- Cr4Sb2P3 (space group P-1, triclinic): r2SCAN+rVV10 ρ 5.72 g cm⁻³, energy above the convex hull of competing phases 61 meV atom⁻¹, cohesive energy of the solid 3.83 eV/atom, DOS(EF) 0.39 per eV per atom